When SrPdAgSi$_2$(100) surface (space group I-4m2, no. 119) (film thickness 8.7 Å) is calculated with HSE06, the work function φ is 3.71 eV. When PdAgSn$_4$(101) surface (space group P4/mmm, no. 123) (film thickness 11.4 Å) is calculated with PBEsol, the work function φ is 4.22 eV. We ran r2SCAN on La$_2$GaAl$_2$Ge(11-20) surface (space group P-6m2, no. 187) (film thickness 6.5 Å) and found that its work function φ is 3.75 eV. When Sc$_5$Sb$_4$S(100) surface (space group I4/mmm, no. 139) (film thickness 8.1 Å) is calculated with HSE06, the work function φ is 3.86 eV. We ran HSE06 on the (100) surface of ZrCoSi (space group P4/nmm) (16.7 Å film) and found that its work function φ is 3.85 eV. When CaLa$_2$Pd(110) surface (space group Pnma, no. 62) (film thickness 9.0 Å) is calculated with vdW-DF3-opt1, the work function φ is 2.91 eV. We ran MS1 on Al substituting for Ge in a sheet of SnGeTe3 (1 in 6) and found that its work function φ is 4.94 eV. We ran r2SCAN on Hf$_2$Ni$_2$Zn$_3$(001) surface (space group C2/m, no. 12) (film thickness 11.6 Å) and found that its work function φ is 4.15 eV.